Calculated properties

the gas-phase dissociative electron attachment e⁻ + GeEtCl3 → GeCl3⁻ + C2H5 by PBE0-D3(BJ)//ωB97X-D3(BJ) (remark: not checked against measurements) => thermochemical threshold at 0 K -0.61 eV
gas-phase dissociative ionization e⁻ + IrCp(CO)(NMe3) → Ir(CO)(NMe3) + Cp⁺ + 2 e⁻ by ωB97M-V//ωB97X-D3(BJ) (remark: not checked against measurements) => thermochemical threshold at 0 K 11.34 eV
the gas-phase ion-pair formation e⁻ + NbEtF4 → NbF4⁻ + C2H5⁺ + e⁻ by B2GP-PLYP-D3(BJ)//ωB97X-D3(BJ) (remark: not checked against measurements) => thermochemical threshold at 0 K 8.74 eV
reaction ZrOBr2(g) + e⁻ → ZrOBr⁺(g) + Br⁻(g) + e⁻ by r2SCAN-D4//ωB97X-D3(BJ) (remark: not checked against measurements) => thermochemical threshold at 0 K 8.24 eV
I⁻ production by DEA to gas-phase ZrI2 with ZrI as the neutral fragment by PBE0-D3(BJ)//ωB97X-D3(BJ) (remark: not checked against measurements; a ground state's spin is unsure) => thermochemical threshold at 0 K 0.87 eV
gas-phase DEA reaction e⁻ + ReH → Re + H⁻ by CCSD(T)//ωB97X-D3(BJ) (remark: not checked against measurements) => thermochemical threshold at 0 K 1.29 eV
gas-phase electron-impact dissociative ionization GaFI2 + e⁻ → I⁺ + GaFI + 2e⁻ by r2SCAN-D4//ωB97X-D3(BJ) (remark: not checked against measurements) => thermochemical threshold at 0 K 13.18 eV
gas-phase electron-impact dissociative ionization OAc + e⁻ → O⁺ + CH3CO + 2e⁻, parent molecule: the neutral radical of the acetato ligand by B2GP-PLYP-D3(BJ)//ωB97X-D3(BJ) (remark: not checked against measurements) => thermochemical threshold at 0 K 17.96 eV
gas-phase dissociative electron attachment e⁻ + HfCp(OMe)2 → Hf(OMe)2⁻ + Cp by B2GP-PLYP-D3(BJ)//ωB97X-D3(BJ) (remark: not checked against measurements) => thermochemical threshold at 0 K 4.13 eV
gas-phase dissociative ionization e⁻ + CoCp(CO)(PH3) → CoCp(PH3) + CO⁺ + 2 e⁻ by B2GP-PLYP-D3(BJ)//ωB97X-D3(BJ) (remark: not checked against measurements; the double hybrid and the other functionals disagree) => thermochemical threshold at 0 K 16.48 eV
gas-phase electron-impact dissociative ionization SnH2 + e⁻ → H⁺ + SnH + 2e⁻ by CCSD(T)//ωB97X-D3(BJ) (remark: not checked against measurements) => thermochemical threshold at 0 K 16.19 eV
gas-phase dissociative electron attachment e⁻ + AsH2(NEt2) → AsH(NEt2) + H⁻ by ωB97M-V//ωB97X-D3(BJ) (remark: not checked against measurements) => thermochemical threshold at 0 K 2.03 eV
the gas-phase ion-pair formation e⁻ + SbFCl2 → SbFCl⁺ + Cl⁻ + e⁻ by B2GP-PLYP-D3(BJ)//ωB97X-D3(BJ) (remark: not checked against measurements) => thermochemical threshold at 0 K 8.36 eV
gas-phase dissociative ionization e⁻ + V(O)Me → VMe⁺ + O + 2 e⁻ by CCSD(T)//ωB97X-D3(BJ) (remark: not checked against measurements; a large triples correction; a structure keeps a stray imaginary mode) => thermochemical threshold at 0 K 13.47 eV
the gas-phase dissociative electron attachment e⁻ + allyl → C2H3 + CH2⁻, parent molecule: allyl radical by ωB97M-V//ωB97X-D3(BJ) (remark: not checked against measurements) => thermochemical threshold at 0 K 4.69 eV
electron-induced ion-pair dissociation of gaseous Ni(CO)2(OH2) into H2O⁺ and Ni(CO)2⁻ by CCSD(T)//ωB97X-D3(BJ) (remark: not checked against measurements; some of this molecule's thresholds have a large triples correction; spin-contaminated) => thermochemical threshold at 0 K 12.80 eV
gas-phase dissociative ionization e⁻ + SnMe2(NH2)2 → SnMe(NH2)2⁺ + CH3 + 2 e⁻ by r2SCAN-D4//ωB97X-D3(BJ) (remark: not checked against measurements) => thermochemical threshold at 0 K 8.92 eV
gas-phase ion-pair formation e⁻ + ZrCpH2 → ZrCpH⁺ + H⁻ + e⁻ by PBE0-D3(BJ)//ωB97X-D3(BJ) (remark: not checked against measurements) => thermochemical threshold at 0 K 8.21 eV
gas-phase dissociative electron attachment e⁻ + SiMe3(tBu) → SiMe3 + tBu⁻ by B2GP-PLYP-D3(BJ)//ωB97X-D3(BJ) (remark: not checked against measurements) => thermochemical threshold at 0 K 3.61 eV
the gas-phase dissociative electron attachment e⁻ + Si2H5(NiPr2) → NiPr2⁻ + Si2H5, parent molecule: (diisopropylamino)disilane by B2GP-PLYP-D3(BJ)//ωB97X-D3(BJ) (remark: not checked against measurements) => thermochemical threshold at 0 K 2.88 eV
gas-phase electron-impact dissociative ionization CHClI2 + e⁻ → Cl⁺ + CHI2 + 2e⁻ by r2SCAN-D4//ωB97X-D3(BJ) => thermochemical threshold at 0 K 15.97 eV
Cl⁻ production by DEA to gas-phase SnCl(NH2)3 with Sn(NH2)3 as the neutral fragment by CCSD(T)//ωB97X-D3(BJ) (remark: not checked against measurements) => thermochemical threshold at 0 K 0.43 eV
formation of the SiH2⁺/NCO⁻ ion pair in electron collisions with free SiH2(NCO) molecules by ωB97M-V//ωB97X-D3(BJ) (remark: not checked against measurements) => thermochemical threshold at 0 K 9.43 eV
reaction MoBr2(CO)(g) + e⁻ → MoBr(CO)⁺(g) + Br⁻(g) + e⁻ by r2SCAN-D4//ωB97X-D3(BJ) (remark: not checked against measurements) => thermochemical threshold at 0 K 7.80 eV